| formula | space group | case | functional | remark | result |
|---|---|---|---|---|---|
| tetragonal Ag₃Mg₂Y | P4/mmm, #123 | lattice parameters set to Mg₂YPd₃ values | HSE12s | - | average DOS within approximately ±0.2 eV of the Fermi level 0.382 states/eV per atom |
| hexagonal BaSi₂ | P6/mmm, #191 | -3% isotropic strain within the (11-20) plane | MS-B86bl | - | average DOS within approximately ±0.2 eV of the Fermi level 0.535 states/eV per atom; average Fermi velocity 5.689 10⁵ m/s; half-trace of the in-plane stress tensor (compression negative) -3.524 GPa |
| Heusler InNi₂Zr | - | - | DFT (PBEsol) | - | average DOS within approximately ±0.2 eV of the Fermi level 0.802 states/eV per atom; average Fermi velocity 3.385 10⁵ m/s |
| ZrNbRe2 | P4/mmm | - | mBEEF | - | average DOS within approximately ±0.2 eV of the Fermi level 0.558 states/eV per atom; average Fermi velocity 5.688 10⁵ m/s |
| rhombohedral Pt₃SnSr₂ | R-3m, #166 | lattice parameters set to Sr₂Rh₃Sn values | DFT (PBEsol) | - | average DOS within approximately ±0.2 eV of the Fermi level 0.489 states/eV per atom; free-carrier plasma energy averaged over all directions 5.078 eV; bare in-plane plasma frequency ωp,ab 4.138 eV; Drude plasma frequency for light polarized along c 6.567 eV; ⟨ρλ⟩ (orientational average) 12.37 10⁻¹⁶ Ω m²; bulk resistivity × MFP, basal plane 17.00 10⁻¹⁶ Ω m² |
| monoclinic MoNb₃W₂ | P2/m, #10 | uniaxial [001] strain of +2.25% | DFT (PBEsol) | - | average DOS within approximately ±0.2 eV of the Fermi level 0.608 states/eV per atom; strain energy per atom 5.469 meV atom⁻¹; stress along the uniaxial loading direction (positive for tension) 4.460 GPa |
| orthorhombic AuPd₃ | Pmm2, #25 | - | r2SCAN meta-GGA | - | average DOS within approximately ±0.2 eV of the Fermi level 1.594 states/eV per atom; average Fermi velocity 2.232 10⁵ m/s |
| tetragonal CaPd₃Sc₂ | P4/mmm, #123 | - | r2SCAN meta-GGA | - | average DOS within approximately ±0.2 eV of the Fermi level 0.580 states/eV per atom |
| trigonal Pt₂Se₆Sn | P-3m1, #164 | +0.5% isotropic strain within the (0001) plane | DFT-LDA | - | average DOS within approximately ±0.2 eV of the Fermi level 0.140 states/eV per atom |
| cubic Cu₄NbZn | F-43m, #216 | - | HSE06 hybrid DFT | - | average DOS within approximately ±0.2 eV of the Fermi level 0.558 states/eV per atom |
| tetragonal Cd₅Cu | P4/mmm, #123 | - | LDA (VWN) | - | average DOS within approximately ±0.2 eV of the Fermi level 0.381 states/eV per atom |
| monoclinic Ag₄SbSn | C2/m, #12 | - | DFT-LDA | doubtful: the cells may differ in a second way, such as a distortion that only some of them made, so their differences needn't come from the stated change | average DOS within approximately ±0.2 eV of the Fermi level 0.253 states/eV per atom |
| WMo5 | C2/m | - | DFT (PBEsol) | doubtful: the average over energy may be far from the value at the Fermi level itself, and can even change the other way | average DOS within approximately ±0.2 eV of the Fermi level 0.592 states/eV per atom |
| tetragonal Cu₂InSiSr₂ | P4mm, #99 | - | HSEsol+SOC | - | average DOS within approximately ±0.2 eV of the Fermi level 0.349 states/eV per atom |
| rhombohedral AuGaO₂ | R-3m, #166 | P = 10 GPa | DFT (PBEsol) | - | average DOS within approximately ±0.2 eV of the Fermi level 0.052 states/eV per atom |
| Au2Ag | I4/mmm | on the lattice of Au2In | HSE06 hybrid DFT | - | average DOS within approximately ±0.2 eV of the Fermi level 0.223 states/eV per atom; average Fermi velocity 14.20 10⁵ m/s |